First-principles data

According to HSE06 (partly with r2SCAN force constants) + T-matrix and Boltzmann transport, a tungsten-for-silicon substitution in 4H-CSi (4H, Si(k) site, neutral charge state, 2 unpaired electrons, direction-averaged) (remark: the same calculation in r2SCAN missed its lab check; leaves out scattering by the defect's spin or reorientation; from a small supercell, whose images affect the defect strongly) has a κ_lat(300 K) at a defect concentration of 1×10¹⁷ cm⁻³ of 463 W/m-K, a lattice thermal conductivity at 300 K for a defect concentration of 1 × 10¹⁸ cm⁻³ of 422 W/m-K, a lattice heat conductivity for 1 × 10¹⁹ defects per cubic centimeter at 300 K of 313 W/m-K and a 300 K lattice thermal conductivity at a defect density of 1E20 cm-3 of 140 W/m-K.
According to PBEsol (partly with r2SCAN force constants) + T-matrix and Boltzmann transport, a nickel interstitial defect in c-BN (charge state +2, 2 unpaired electrons, free-carrier scattering neglected, defect concentration 1 × 10²⁰ cm⁻³) (remark: the same calculation in r2SCAN missed its lab check on dopants that give free carriers; the defect's scattering is probably a little low; leaves out scattering by the defect's spin or reorientation; rough, as a distortion around the defect is nearly unstable) has a lattice thermal conductivity κL at 300 K with the defect modeled as a massless force-constant perturbation of 297 W/m-K.
According to r2SCAN + Boltzmann transport (3- and 4-phonon and isotope scattering), corundum-type Ga₂O₃ (directionally averaged) (remark: not checked against measurements) has a lattice thermal conductivity (T = 300 K, boundary mean free path Λb = 20 nm) of 5.99 W/m-K, a lattice thermal conductivity (T = 300 K, boundary mean free path Λb = 100 nm) of 9.34 W/m-K and a lattice thermal conductivity (T = 300 K, boundary mean free path Λb = 1000 nm) of 13.8 W/m-K.
According to r2SCAN + T-matrix and Boltzmann transport, a silicon-for-indium substitution in zinc-blende InP (defect charge +1, concentration 1e20 cm⁻³, carrier-phonon scattering not included) (remark: this method missed its lab check on dopants that give free carriers; the defect's scattering is probably a little low) has a lattice thermal conductivity (T = 300 K, boundary mean free path Λb = 20 nm) of 3.81 W/m-K, a lattice thermal conductivity (T = 300 K, boundary mean free path Λb = 100 nm) of 8.51 W/m-K and a lattice thermal conductivity (T = 300 K, boundary mean free path Λb = 1000 nm) of 18.1 W/m-K.
At the HSE06 (partly with r2SCAN force constants) + T-matrix and Boltzmann transport level, a mercury-for-gallium substitution in α-GaN (-1 charge state, excluding phonon scattering by free carriers, isotropic average) (remark: the same calculation in r2SCAN missed its lab check on dopants that give free carriers; the defect's scattering is probably a little low; from a small supercell, whose images affect the defect strongly) shows a κ_lat(300 K) at a defect concentration of 1×10¹⁷ cm⁻³ of 237 W/m-K, a lattice thermal conductivity at 300 K for a defect concentration of 1 × 10¹⁸ cm⁻³ of 224 W/m-K, a lattice heat conductivity for 1 × 10¹⁹ defects per cubic centimeter at 300 K of 182 W/m-K, a 300 K lattice thermal conductivity at a defect density of 1E20 cm-3 of 93.8 W/m-K and a phonon thermal conductivity at 300 K and a defect density of 1 × 10²¹ cm⁻³ of 29.3 W/m-K.
According to PBEsol (partly with r2SCAN force constants) + T-matrix and Boltzmann transport, a calcium-for-tin substitution in tetragonal rutile O₂Sn (defect charge -2, conc. 1E20 cm-3, w/o free-carrier scattering, directional avg.) (remark: the same calculation in r2SCAN missed its lab check on dopants that give free carriers; the defect's scattering is probably a little low) has a lattice thermal conductivity (T = 300 K, boundary mean free path Λb = 20 nm) of 9.29 W/m-K, a lattice thermal conductivity (T = 300 K, boundary mean free path Λb = 100 nm) of 16.5 W/m-K and a lattice thermal conductivity (T = 300 K, boundary mean free path Λb = 1000 nm) of 25.0 W/m-K.
At the PBEsol (partly with r2SCAN force constants) + T-matrix and Boltzmann transport level, a fluorine-for-oxygen substitution in monoclinic HfO₂ (threefold-coordinated O site, +1 charge state, free-carrier scattering neglected, defect concentration 1×10²⁰ cm⁻³, lattice parameters a < b < c) (remark: the same calculation in r2SCAN missed its lab check on dopants that give free carriers; the defect's scattering is probably a little low; the host's anharmonic force constants fit less well than usual) shows an a-axis phonon thermal conductivity at 300 K of 12.6 W/m-K, a b-axis lattice thermal conductivity κ_lat at 300 K of 14.5 W/m-K and a lattice thermal conductivity perpendicular to the ab plane at 300 K of 10.9 W/m-K.
According to PBEsol (partly with r2SCAN force constants) + T-matrix and Boltzmann transport, O on P's site in zinc-blende AlP [F-43m] (charge +1, O relaxed off the site, no free-carrier scattering) (remark: the same calculation in r2SCAN missed its lab check on dopants that give free carriers; the defect's scattering is probably a little low) has a κ_lat(300 K) at a defect concentration of 1×10¹⁷ cm⁻³ of 82.5 W/m-K, a lattice thermal conductivity at 300 K for a defect concentration of 1 × 10¹⁸ cm⁻³ of 81.1 W/m-K, a lattice heat conductivity for 1 × 10¹⁹ defects per cubic centimeter at 300 K of 70.9 W/m-K, a 300 K lattice thermal conductivity at a defect density of 1E20 cm-3 of 41.2 W/m-K and a phonon thermal conductivity at 300 K and a defect density of 1 × 10²¹ cm⁻³ of 15.9 W/m-K.
At the r2SCAN + T-matrix and Boltzmann transport level, V on In's site in ZnInGaO4 [R3m] (ordered model, charge +2, no free-carrier scattering, 1e20 defects/cm³, averaged over directions) (remark: this method missed its lab check on dopants that give free carriers; the defect's scattering is probably a little low; the change in the bonds probably reaches beyond the atoms calculated; the real, disordered material conducts heat much less well) shows a lattice thermal conductivity at 300 K with defect scattering from force-constant changes only of 18.4 W/m-K.
According to r2SCAN + T-matrix and Boltzmann transport, a silver-for-aluminum substitution in alpha-Al₂O₃ [R3̄c, no. 167] (charge state -2, off-center Ag, free-carrier scattering neglected, defect concentration 1×10²⁰ cm⁻³, directionally averaged) (remark: this method missed its lab check on dopants that give free carriers; may not be converged in the phonon mesh) has a LTC at 300 K with the defect modelled solely by its mass difference ΔM of 30.9 W/m-K.
According to PBEsol (partly with r2SCAN force constants) + T-matrix and Boltzmann transport, a substitutional fluorine dopant in diamond cubic Si (1E20 defects/cm3 of charge +1, F relaxes away from the ideal site, phonon scattering by carriers not included) (remark: the same calculation in r2SCAN missed its lab check on dopants that give free carriers; from a small supercell, whose images affect the defect strongly; rough, as an atom is too loosely held to be harmonic) has a lattice thermal conductivity (T = 300 K, boundary mean free path Λb = 20 nm) of 10.4 W/m-K, a lattice thermal conductivity (T = 300 K, boundary mean free path Λb = 100 nm) of 16.3 W/m-K and a lattice thermal conductivity (T = 300 K, boundary mean free path Λb = 1000 nm) of 20.6 W/m-K.
At the r2SCAN + T-matrix and Boltzmann transport level, a germanium-for-beryllium substitution in alpha-BeO (defect charge +2, conc. 1E20 cm-3, w/o free-carrier scattering, directional avg.) (remark: this method missed its lab check on dopants that give free carriers; the defect's scattering is probably a little low) shows a lattice thermal conductivity at 300 K with defect scattering from force-constant changes only of 220 W/m-K.
At the r2SCAN + T-matrix and Boltzmann transport level, Ta on Ge's site in zinc-blende GeSi [F-43m] (ordered model, charge -1, 2 unpaired electrons, no free-carrier scattering, 1e20 defects/cm³) (remark: this method missed its lab check on dopants that give free carriers; leaves out scattering by the defect's spin or reorientation; the real, disordered material conducts heat much less well) shows a LTC at 300 K with the defect modelled solely by its mass difference ΔM of 49.6 W/m-K and a lattice thermal conductivity at 300 K with defect scattering from force-constant changes only of 54.4 W/m-K.
According to PBEsol (partly with r2SCAN force constants) + T-matrix and Boltzmann transport, Cl on P's site in zinc-blende GaP [F-43m] (charge +2, no free-carrier scattering, 1e20 defects/cm³) (remark: the same calculation in r2SCAN missed its lab check on dopants that give free carriers; the defect's scattering is probably a little low) has a lattice thermal conductivity at 300 K with defect scattering from force-constant changes only of 35.6 W/m-K.
At the r2SCAN + T-matrix and Boltzmann transport level, a silicon interstitial defect in cubic AlAs (defect charge +2, concentration 1e20 cm⁻³, carrier-phonon scattering not included) (remark: this method missed its lab check on dopants that give free carriers; the defect's scattering is probably a little low) shows a lattice thermal conductivity (T = 300 K, boundary mean free path Λb = 20 nm) of 6.17 W/m-K, a lattice thermal conductivity (T = 300 K, boundary mean free path Λb = 100 nm) of 11.5 W/m-K and a lattice thermal conductivity (T = 300 K, boundary mean free path Λb = 1000 nm) of 18.3 W/m-K.
According to HSE06 (partly with r2SCAN force constants) + T-matrix and Boltzmann transport, a nitrogen-for-oxygen substitution in rutile GeO₂ [P4₂/mnm, no. 136] (defect charge -1, concentration 1e20 cm⁻³, carrier-phonon scattering not included) (remark: the same calculation in r2SCAN missed its lab check on dopants that give free carriers; the defect's scattering is probably a little low) has a κ_lat perpendicular to c at 300 K of 41.6 W/m-K and a κph(300 K) along c of 67.7 W/m-K.